First-principles data

formula	case	theory	remark	result
a-InGaZnO (In:Ga:Zn = 1:1:2)	Zn atom (bonded to 4 O; 3.81 Å from the defect) at an O vacancy holding one H (charge -1; as H on metal; the missing O was bonded to 3 In and 1 Zn; nearest metals Zn at 1.9 Å, In at 2.2 Å, In at 2.6 Å, In at 3.1 Å and Zn at 3.7 Å)	LAK on r2SCAN geometries	such values missed their lab check; a learned potential made the glass; metals trap two of the electrons, and in HSE06 such forms are almost never as stable as charge +1; includes a lasting rearrangement of the glass	quadrupole coupling C_Q of ⁶⁷Zn -14.7 MHz
a-InGaZnO4 cooled at a rate of 270 × 10¹² K/s	Zn atom (bonded to 4 O and 1 H; to 6 O without the defect; 1.80 Å from the defect) at interstitial H (charge -1; as H on metal; nearest metals Ga at 1.8 Å, Zn at 1.8 Å, Zn at 2.0 Å, Ga at 2.7 Å and In at 3.5 Å)	LAK on r2SCAN geometries	such values missed their lab check; a learned potential made the glass; usually not the lowest form at this charge	quadrupole coupling C_Q of ⁶⁷Zn 21.0 MHz
amorphous In-Ga-Zn oxide (In:Ga:Zn = 4:2:3)	Zn atom (bonded to 4 O; 3.21 Å from the defect) at an O vacancy holding two H (charge 0; as two H on metals; the missing O was bonded to 4 In; nearest metals In at 2.1 Å, In at 2.2 Å, In at 2.6 Å, In at 2.6 Å and In at 3.3 Å)	DFT-r2SCAN	such values missed their lab check; a learned potential made the glass	quadrupole coupling C_Q of ⁶⁷Zn -22.9 MHz; field-gradient asymmetry η 0.73
amorphous GaZnO_x (Ga/Zn = 1/2)	Zn atom (bonded to 3 O; to 4 O without the defect; 1.63 Å from the defect) at an O vacancy holding one H (charge -1; as H on metal; the missing O was bonded to 4 Zn; nearest metals Zn at 1.6 Å, Zn at 1.8 Å, Zn at 1.9 Å, Zn at 2.1 Å and Zn at 2.9 Å)	DFT-r2SCAN	such values missed their lab check; a learned potential made the glass; it may ionize in a larger cell; metals trap two of the electrons, and in HSE06 such forms are almost never as stable as charge +1	quadrupole coupling C_Q of ⁶⁷Zn -14.1 MHz; field-gradient asymmetry η 0.74
amorphous In-Zn oxide (In:Zn = 1:1)	Zn atom (bonded to 4 O at 1.92 to 2.14 Å), defect-free, quenched sample 1	HSE06 on r2SCAN geometries	such values missed their lab check; a learned potential made the glass	quadrupole coupling C_Q of ⁶⁷Zn 33.2 MHz
amorphous InZnO_x (In/Zn = 1/5)	Zn atom (bonded to 4 O; 3.94 Å from the defect) at an O vacancy holding one H (charge +1; as H on metal; the missing O was bonded to 3 In; nearest metals In at 2.1 Å, In at 2.2 Å, In at 2.9 Å, In at 3.5 Å and Zn at 3.6 Å)	HSE06 on r2SCAN geometries	such values missed their lab check; a learned potential made the glass	quadrupole coupling C_Q of ⁶⁷Zn -17.3 MHz
amorphous In-Ga-Zn oxide (In:Ga:Zn = 1:1:4)	Zn atom (bonded to 4 O; 3.35 Å from the defect) at an O vacancy holding one H (charge +1; as H on metal; the missing O was bonded to 1 In, 1 Ga and 1 Zn; nearest metals In at 1.8 Å, Zn at 2.5 Å, Ga at 2.6 Å, In at 3.2 Å and Zn at 3.4 Å)	LAK on r2SCAN geometries	such values missed their lab check; a learned potential made the glass; the sign means little, as η is near 1	quadrupole coupling C_Q of ⁶⁷Zn -16.8 MHz
amorphous GaZnO_x (Ga/Zn = 5/1)	Zn atom (bonded to 4 O; 2.86 Å from the defect) at an O vacancy (charge +2; the missing O was bonded to 1 Ga and 2 Zn; nearest metals Ga at 2.3 Å, Zn at 2.9 Å, Ga at 2.9 Å, Zn at 2.9 Å and Ga at 3.3 Å)	HSE06 on r2SCAN geometries	such values missed their lab check; a learned potential made the glass; the sign means little, as η is near 1	quadrupole coupling C_Q of ⁶⁷Zn -25.7 MHz